compound  case  functional  remark  minimum E<sub>seg</sub> with respect to an equivalent bulk RuAl site (negative if bound) [eV]
substitutional W on the Ru site of the Σ9(221)[1-10] symmetric tilt grain boundary in CsCl-type RuAl  solute coverage 1.25 atoms/nm²  GGA-PBEsol  not checked against measurements  -1.04